First-principles data

When Li2CaGeSO3 [Cm] is calculated with HSE06@PBE, the calculated widest gap near the Fermi level is 5.016 eV and the calculated gap between filled and empty levels is 5.016 eV. When magnesite (MgCO3) [R-3c] is calculated with HSE06@PBE, the calculated widest gap near the Fermi level is 7.172 eV and the calculated gap between filled and empty levels is 7.172 eV.